DFT results

Formula & System & Theory & Remark & Result \\
\hline
(110)-oriented TiO2/SiO2 superlattice in the rutile structure & 1 and 3 cation planes in turn, stress-free, space group Pmm2, the ideal rutile cell's axes a ≤ b & PBEsol on r²SCAN+rVV10 geometries & not checked against measurements & average a-axis dynamical effective charge of titanium 4.74 e; ⟨Z*_bb⟩ of Ti 4.74 e; site-averaged BEC of Ti along c 6.80 e; average a-axis dynamical effective charge of silicon 4.15 e; ⟨Z*_bb⟩ of Si 4.15 e; site-averaged BEC of Si along c 4.12 e \\
(101)-oriented TiO2/SnO2 superlattice in the rutile structure & layers alternately 1 and 1 cation planes thick, stress-free, space group Pc, axes in the ideal rutile setting & PBEsol on r²SCAN+rVV10 geometries & not checked against measurements & average a-axis dynamical effective charge of titanium 5.83 e; ⟨Z*_bb⟩ of Ti 6.04 e; site-averaged BEC of Ti along c 6.36 e; average a-axis dynamical effective charge of tin 4.23 e; ⟨Z*_bb⟩ of Sn 4.24 e; site-averaged BEC of Sn along c 5.28 e \\
CaTiO3-based perovskite alloy with 4 Y on the Ca sublattice and 4 Al on the Ti sublattice per 8 formula units & one SQS supercell relaxed to zero stress, P1 symmetry, pseudocubic a ≤ b ≤ c & PBEsol on r²SCAN+rVV10 geometries & not checked against measurements & average a-axis dynamical effective charge of titanium 5.96 e; ⟨Z*_bb⟩ of Ti 5.90 e; site-averaged BEC of Ti along c 5.73 e; average a-axis dynamical effective charge of aluminum 3.35 e; ⟨Z*_bb⟩ of Al 3.36 e; site-averaged BEC of Al along c 3.38 e \\
perovskite SrTiO3 with 2 La for Sr and 2 Ga for Ti in 8 formula units & one quasi-random cell, stress-free, space group Amm2, pseudocubic axes a ≤ b ≤ c & PBEsol on r²SCAN+rVV10 geometries & not checked against measurements; its symmetry isn't settled & average a-axis dynamical effective charge of titanium 6.93 e; ⟨Z*_bb⟩ of Ti 6.55 e; site-averaged BEC of Ti along c 6.55 e; average a-axis dynamical effective charge of gallium 3.38 e; ⟨Z*_bb⟩ of Ga 4.13 e; site-averaged BEC of Ga along c 4.13 e \\